## rhombohedral B2NP (R3m, no. 160), +1.5% biaxial strain in the (10-10) plane
PBEsol results
lowest optical phonon at the zone centre (negative if imaginary): 292.8 cm⁻¹

## trigonal WHf3Ti2C3 (P3m1, no. 156)
rev-vdW-DF2 results
calculated band gap: 0.0 eV